Ca1 Ge1 O5 Si1 (C2/c, #15), Al(Si) center, optimal growth conditions for forming the defect / r²SCAN with HSE06 band edges (remark: further charges may be stable) / midgap formation energy 0.61 eV
Br1 Ir1 Se1 (P3m1, #156) / HSE / calculated monolayer energy gap 2.79 eV
Ca6 Ge1 Sn2 (P-62m, #189), (0001) face, outermost layer Ca3Ge, subsurface Ca3Sn2 and, on the other side, outermost layer Ca3Sn2, subsurface Ca3Ge / r²SCAN / average surface formation energy 0.83 J m-2 / mean tensile surface stress averaged over in-plane directions -0.5 N/m
MgCd2Te3 (Cc), Li on Mg's site / HSE (remark: further charges may be stable) / charge-state transition level (−/+) referenced to the VBM 0.18 eV / charge-state transition level (−/+) under the CBM 1.97 eV
Ge2 Rh2 U1 (I4/mmm, #139), (001) face, outermost layer a half-occupied layer of U, subsurface Ge / r²SCAN / displacement of surface uranium atoms away from the middle of the slab -0.48 angstrom
Cu1 O4 Y2 (Cmce, #64), (111) face, outermost layer 2 O, subsurface 2 Y, from the bulk band edges / HSE / valence band maximum below the vacuum level 6.18 eV
orthorhombic barium silicide (Pnma, #62), P(Si) center, Wyckoff position 4c at (0.2, 0.25, 0.47), growth conditions giving the defect its lowest formation energy / r²SCAN with HSE06 band edges (remark: further charges may be stable) / midgap formation energy 0.60 eV
ZrSnS3 (Pnma) / r²SCAN+rVV10 / minimum Zr–S interatomic distance 2.54 angstrom / minimum Sn–S interatomic distance 2.60 angstrom
tetragonal barium titanium oxide, V(O) center, Wyckoff 1b, (x, y, z) = (0.5, 0.5, 0.04) / r²SCAN with HSE06 band edges (remark: further charges may be stable; By its imaginary polar vibration the perfect crystal would distort at 0 K, and these numbers are for the undistorted form) / unpaired electron count at charge +2 0.00 / unpaired electron count at charge +1 1
O6 Ru1 Sr4 (R-3c, #167) / r²SCAN / magnetization M 0.00 Bohr magnetons per atom
ZrTiN2 (P4/mmm), dilute Si solute / r²SCAN (remark: it replaces Zr) / enthalpy of dissolution per solute atom at saturation 2.42 eV / solute-induced volume change -9.4 Å³ per solute atom
Ca2 Li4 Mg1 N6 Si2 (C2/m, #12), V(Mg) center, optimal growth conditions for forming the defect / r²SCAN with HSE06 band edges (remark: further charges may be stable) / midgap formation energy 2.02 eV